[r2SCAN] CaAlIO6 (#163): enthalpy of formation = -2.0 eV/atom
[r2SCAN] BaCu3Ga2 (#12): resistivity × MFP, worst axis = 34.9 ×10⁻¹⁶ Ω m²
[r2SCAN] BiPd2F11 (#140): energy spacing of the two uppermost valence bands = 0.09 eV
[HSE06] Mg2PaPuO8 (#65): computed smallest direct band-gap energy E_g,dir = 2.24 eV
[r2SCAN] PmSmTb2N4 (#10): electron effective mass for density of states calculations = 0.44 m_e, effective density of states in the conduction band at 300 K = 7.4e+18 cm⁻³, spacing of the two lowest CBs = 0.00 eV, m_h* = 0.49 m_e, hole density-of-states effective mass = 1.1 m_e, effective DOS N_v (T = 300 K) = 2.8e+19 cm⁻³
[r²SCAN+U shifted to the HSE06 gap] MgSc2V2O8 (#5): n(0) = 1.98, clamped-ion dielectric permittivity ε(∞) = 3.92, 589 nm refractive index = 2.04, long-wavelength birefringence = 0.114, birefringence Δn at 589 nm = 0.123, ν_d = 19
[r2SCAN] YbY2S4 (#122): computed minimum direct band gap with spin-orbit coupling = 0.08 eV
[r2SCAN] TiNbVW (#216): bandgap calculated with spin–orbit coupling (SOC) = 0.00 eV
[r2SCAN] Sr2Cu2In (#71): enthalpy of formation = -0.2 eV/atom
[r2SCAN] CaHgSn (#194): abs. cross section per particle volume (small sphere in water, 400–700 nm) = 21 μm²/μm³, abs. cross section per particle volume (small sphere in water, 700–1350 nm) = 3.3 μm²/μm³
[r²SCAN+rVV10] Y2Sc2BiSb (#107): enthalpy of formation = -0.9 eV/atom
[r2SCAN] K3BiO4 (#2): elastic constant C11 = 77.3 GPa, elastic constant C12 = 25.3 GPa, elastic constant C13 = 22.6 GPa, elastic constant C22 = 75.8 GPa, elastic constant C23 = 30.9 GPa, elastic constant C33 = 55.5 GPa
[r2SCAN] Ti11Sb5 (I422): real permittivity ε′ at 633 nm = -1.7, absorptive part ε_2 of the complex permittivity for 633 nm light = 18
[HSE06] Ba2VO4 (#62): computed smallest direct band-gap energy E_g,dir = 2.55 eV
[r2SCAN] YFe2Co2 (I4/mmm): fractional change in magnetic moment per fractional change in volume = 0.56, incompressibility K = 129 GPa
[r²SCAN+rVV10 shifted to the HSE06 gap] BaSr2MgBr8 (#10): n(0) = 1.75, clamped-ion dielectric permittivity ε(∞) = 3.08, 589 nm refractive index = 1.79, long-wavelength birefringence = 0.025, birefringence Δn at 589 nm = 0.027, ν_d = 35
[HSE06] Nb15MoO41 (C2): computed band gap E_g = 0.0 eV
[r2SCAN] LiAuSn (P63/mmc): elastic constant C11 = 123 GPa, elastic constant C12 = 83.6 GPa, elastic constant C13 = 29.9 GPa, elastic constant C33 = 109 GPa, elastic constant C44 = 8.3 GPa
[r2SCAN] Na2LiZnCl5 (#36): mean Bader basin volume V_Bader of Na = 10.0 Å3, mean Bader basin volume V_Bader of Li = 3.8 Å3, mean Bader basin volume V_Bader of Zn = 11.8 Å3, mean Bader basin volume V_Bader of Cl = 31.8 Å3
[r2SCAN] LaAg2In2 (#139): enthalpy of formation = -0.4 eV/atom
[r2SCAN] In5Sb (#38): enthalpy of formation = 0.0 eV/atom
[r2SCAN] CdAl3(BO3)4 (#155): average volume per atom = 9 A^3/atom
[r²SCAN+rVV10 shifted to the HSE06 gap] Rb2ZnNp2S6 (#12): n(0) = 2.20, clamped-ion dielectric permittivity ε(∞) = 4.84, 589 nm refractive index = 2.35, long-wavelength birefringence = 0.253, birefringence Δn at 589 nm = 0.361, direct absorption edge (α = 1 μm⁻¹) = 2.47 eV
[r²SCAN+rVV10] Rb2PuBr6 (#128): first-neighbor distance r(Pu–Br) = 2.74 Å, first-neighbor distance r(Rb–Br) = 3.54 Å